First-principles data

| formula | symmetry | system | method | surface energy γ [J/m²] |
|---|---|---|---|---|
| Ru3Ta | P63/mmc, hexagonal | (0001) face | DFT-r2SCAN | 2.3 |